- C<sub>6</sub>H<sub>6</sub>BrN (space group No. 11), at 6 GPa: r²SCAN+rVV10 electron effective mass 2.52 m0